Calculated properties

gaseous Hf(NMe2)2(OH), name: bis(dimethylamido)(hydroxo)hafnium
functional: binary-encounter-Bethe (BEB) theory on G0W0 levels//ωB97X-D3(BJ)
remark: not checked against measurements
maximum total electron-impact ionization cross section: 25.3 Å²
electron energy at the ionization cross section maximum: 72 eV

fully passivated Si(100)-2×1 with one OH on each dimer atom along one side of the row and one H on each along the other, band of the O-H stretch of OH bonded to Hf and Si (one mode per cell) at the reacting site before the step O-H* + O-HfCl3* → (O)2HfCl2* + HCl (earlier: HfCl4 binds at O-H and loses Cl as HCl), lateral cell size 1.2 nm²
functional: rev-vdW-DF2
average length of the bonds undergoing the stretching vibration: 0.979 Å

the reaction 1/3 AlH3(N(CH3)3)(g) + 1/4 [CuCl]4(g) → Cu(s) + 1/3 AlCl3(g) + 1/3 N(CH3)3(g) + 1/2 H2(g)
functional: ωB97M(2) with measured sublimation enthalpies
remark: the same calculation in ωB97M-V missed its lab check
reaction enthalpy at 298 K: -0.76 eV

tetragonal lead titanium oxide (P4mm), Ru_i
functional: DFT-HSE06
remark: a lower state may be missing; this method missed its lab check on levels
ZPL of the conduction-band-to-defect transition (initial charge state +2): 1.74 eV
Franck–Condon shift for electron capture at charge +2: 0.55 eV
avg. phonon energy (e⁻ capture at q = +2): 48 meV
lower bound to the Huang-Rhys S factor for electron capture at a centre in charge state +2: 11.6
classical NMP barrier (e⁻ capture, initial charge state +2): 0.64 eV
E_em (radiative e⁻ capture, initial charge +2): 1.19 eV

ferroelectric orthorhombic hafnium dioxide, W_Hf, M_tot = 1 μ_B at q = +1, M_tot = 2 μ_B at q = 0
functional: HISS
remark: such values missed their lab check
ΔE_rel at q = +1, initial geometry q = 0: 1.02 eV
Huang–Rhys factor on the q = +1 potential energy surface, starting from the q = 0 structure: 19
effective phonon energy ħΩ in charge state +1, along the +1/0 configuration coordinate: 49 meV
ΔE_rel at q = 0, initial geometry q = +1: 1.04 eV
Huang–Rhys factor on the q = 0 potential energy surface, starting from the q = +1 structure: 19
effective phonon energy ħΩ in charge state 0, along the +1/0 configuration coordinate: 47 meV

clean AlN(10-10) surface, Ga atom (bonded to 3 C, and to N of the surface) of intact adsorbed GaEt3, adsorbed at an areal density of 1.08/nm²
functional: PBEsol ΔSCF on r2SCAN+rVV10 geometries
remark: its lab check passed, but had no case like this; its calibration, in a metal, may not carry over; at best metastable, as a reacted form is lower
binding energy E_b of the gallium 2p3/2 level with respect to the vacuum level of the surface without adsorbates (calibrated to one measured line): 1121.68 eV

GaP (F-43m) with a substitutional germanium concentration of 1.5×10²¹ cm⁻³ (6.25% of the gallium sublattice), non-SOC calculation, ordered array of neutral impurities, host at its undoped r2SCAN lattice constants
functional: HSE06 on r2SCAN geometries
remark: not checked against measurements; unreliable, as the coarse k-mesh may polarize the carriers falsely; its carriers are neither clearly free nor bound
supercell magnetic moment per dopant atom: 0.89 μ_B
atom-resolved magnetic moment M(Ge): 0.10 μ_B
magnetic moment on the ligands of Ge: 0.14 μ_B

Ga-Zn-O in the amorphous phase (Ga:Zn at. ratio 1:1), Zn atom (bonded to 4 O; 3.51 Å from the defect) at an O vacancy holding two H (charge 0; as two H on metals; the missing O was bonded to 2 Ga and 1 Zn; nearest metals Ga at 1.8 Å, Ga at 1.9 Å, Zn at 2.4 Å, Zn at 2.6 Å and Ga at 3.4 Å)
functional: DFT-r2SCAN
remark: not checked against measurements; a learned potential made the glass; includes a lasting rearrangement of the glass; with the core hole its sign may differ
Zn 1s binding energy shift in the initial-state approximation, relative to the Zn mean in the pristine film: -0.35 eV
ΔE_B(Zn 1s, initial state) with respect to the same site in the defect-free cell: -0.32 eV